## geikielite (MgTiO3), interstitial hydrogen atom
r²SCAN, against HSE06's band edges results
defect's donor level, below the conduction-band bottom: 1.19 eV
defect's deepest level, from the nearer band edge: 1.19 eV
formation energy of interstitial H⁺ at the valence-band top, from H2 gas: -2.17 eV